According to ωB97X-D3(BJ), the reactant complex (RC) for HfI4 + (CH3)2NNH2 → Hf(CH3N(CH3)NH)I3 + HI (protolysis, gas phase) (2S+1 = 1) has a H-I distance (bond that the reaction forms) of 3.00 Å and a H-I Mayer bond order (bond that the reaction forms) of 0.00.